When Sr3Zn3Ga intermetallic (C2/m, no. 12) is calculated with r²SCAN (remark: the magnetic order is undecided), the magnetic moment is 0.0 μ_B/atom.
When the lithium selenide Li2Se2 (P63/mmc, no. 194) is calculated with HSE, the magnetic moment is 0.0 μ_B/atom.
We ran r2SCAN+rVV10 on ZrIn intermetallic (P4/mmm, no. 123) and found that its magnetic moment is 0.0 μ_B/atom.
We ran HSE on Cu2GeSe2S (Cc, no. 9) and found that its magnetic moment is 0.0 μ_B/atom.
When θ-CuAl2 (I4/mcm) is calculated with r²SCAN, the magnetic moment is 0.0 μ_B/atom.
We ran HSEsol on MgIn16Ge7Te32 (I-4) and found that its magnetic moment is 0.0 μ_B/atom.
When the barium tin oxide Ba3SnO4 (Pnma, no. 62) is calculated with r²SCAN, the magnetic moment is 0.0 μ_B/atom.
When La16Si23CO72 (Cm) is calculated with r²SCAN, the magnetic moment is 0.0 μ_B/atom.